Calculated properties

Within r²SCAN shifted to the HSE06 gap, SrCa3Cu2O6 in Cm is found to have a computed onset above band gap of 0.26 eV, an onset of direct absorption at 10 per μm of 3.58 eV, a direct absorption at 589 nm of 0.00 per μm and an efficiency of an ideal solar cell 0.5 μm thick by direct absorption of 1.3 %.

Within r²SCAN shifted to the HSE06 gap, Ag₃VO₄ in Pmn2₁ is found to have a computed onset above band gap of 0.62 eV, an onset of direct absorption at 10 per μm of 3.75 eV, a direct absorption at 589 nm of 0.00 per μm and an efficiency of an ideal solar cell 0.5 μm thick by direct absorption of 6.7 %.

Ba₃SrPu₂O₉ in C2/m was studied in r²SCAN shifted to the HSE06 gap, where its computed onset above band gap equals 0.21 eV, its onset of direct absorption at 10 per μm equals 4.40 eV, its direct absorption at 589 nm equals 0.00 per μm and its efficiency of an ideal solar cell 0.5 μm thick by direct absorption equals 6.6 %.

Within r²SCAN+rVV10 shifted to the HSE06 gap, PtAu2F8 in P-1 is found to have a computed onset above band gap of 0.06 eV, an onset of direct absorption at 10 per μm of 1.51 eV, a direct absorption at 589 nm of 18 per μm and an efficiency of an ideal solar cell 0.5 μm thick by direct absorption of 31.3 %.

Within r²SCAN+U shifted to the HSE06 gap, Cs₂TlUCl₈ in P2/m is found to have a computed onset above band gap of 0.17 eV, an onset of direct absorption at 10 per μm of 3.81 eV, a direct absorption at 589 nm of 2.7 per μm and an efficiency of an ideal solar cell 0.5 μm thick by direct absorption of 21.2 %.

Within r²SCAN+rVV10 shifted to the HSE06 gap, Rb₂NbI₂Cl₄ in Fmmm is found to have a computed onset above band gap of 0.42 eV, an onset of direct absorption at 10 per μm of 2.95 eV, a direct absorption at 589 nm of 0.026 per μm and an efficiency of an ideal solar cell 0.5 μm thick by direct absorption of 5.3 %.

Within r²SCAN+rVV10 shifted to the HSE06 gap, AgGeTe₃ in Cc is found to have a computed onset above band gap of 0.23 eV, an onset of direct absorption at 10 per μm of 1.55 eV, a direct absorption at 589 nm of 39 per μm and an efficiency of an ideal solar cell 0.5 μm thick by direct absorption of 26.6 %.

Within r²SCAN shifted to the HSE06 gap, Cs₃Ag(PO₄)₂ in C2/m is found to have a computed onset above band gap of 0.06 eV, an onset of direct absorption at 10 per μm of 1.95 eV, a direct absorption at 589 nm of 13 per μm and an efficiency of an ideal solar cell 0.5 μm thick by direct absorption of 22.3 %.